Computed values

| Compound | Space group | System | Theory | Result | lab value |
|---|---|---|---|---|---|
| silica | No. 12 | - | r²SCAN+rVV10 | compression modulus 15 GPa | SiO2 (amorphous, fused silica): bulk modulus = 38 GPa |
| Ti<sub>9</sub>C<sub>6</sub>Bi<sub>2</sub> | No. 8 | - | r2SCAN | average volume per atom 14.1 Å³ per atom | - |
| Cu6AgAu5 | C2/m | (110) surface | r2SCAN | electron work function 4.67 eV | - |
| ZrIn | No. 63 | - | PBEsol | average volume per atom 22.0 Å³ per atom | - |
| Ca<sub>7</sub>SnNb<sub>8</sub>F<sub>48</sub> | No. 1 | - | r2SCAN | average volume per atom 18.5 Å³ per atom | - |
| Rh2InGa | P4/mmm | - | r2SCAN | E<sub>form</sub> -0.62 eV per atom | - |
| Ag<sub>16</sub>BiTa<sub>15</sub>O<sub>48</sub> | No. 148 | - | r²SCANh | theoretical density 9.28 g/cm^3; E<sub>hull</sub> (compound itself excluded from the hull) 12 meV atom⁻¹ | - |
| NiZnP | No. 129 | (100) surface plane, no spin | r2SCAN | surface energy per unit area 1.04 J/m^2 | - |
| intermetallic SmPd2Pb | P6_3/mmc | (20-23) facet | r2SCAN | surface energy per unit area 1.12 J/m^2 | - |
| Ti<sub>3</sub>Ni<sub>2</sub>Zn | No. 227 | interstitial hydrogen atom (H<sub>i</sub>) | r2SCAN | binding energy E<sub>b</sub> of one inserted H atom 0.64 eV; relaxation volume of one H interstitial 1.5 Å^3; Δμ<sub>tot</sub> of the cell upon incorporation of a single H atom 1.17 μB | - |
| ordered Mg<sub>0.5</sub>Cd<sub>0.5</sub>Te | No. 155 | - | r²SCAN+rVV10 | E<sub>form</sub> -0.62 eV per atom | - |
| HfTiW<sub>2</sub>C<sub>4</sub> | No. 164 | (10-13) surface plane | r2SCAN | surface energy per unit area 2.81 J/m^2 | - |
| Mg<sub>2</sub>CdTe<sub>3</sub> | No. 9 | - | HSEsol | calculated smallest direct band-gap energy E<sub>g</sub>,dir 2.64 eV; calculated band-gap energy (incl. SOC) 2.35 eV; theoretical density 4.51 g/cm^3; E<sub>hull</sub> (compound itself excluded from the hull) 2 meV atom⁻¹ | - |
| Cd<sub>31</sub>CmAsTe<sub>24</sub>S<sub>7</sub> | No. 8 | - | r²SCAN+rVV10 | E<sub>form</sub> -0.57 eV per atom | - |
| Ta<sub>5</sub>CuAu<sub>4</sub> | No. 65 | neutral copper vacancy (V<sub>Cu</sub>) | PBEsol | change in net spin moment caused by a single vacancy 0.00 μB | - |
| BaCaSi | No. 129 | - | HSE06 | calculated smallest direct band-gap energy E<sub>g</sub>,dir 0.46 eV | - |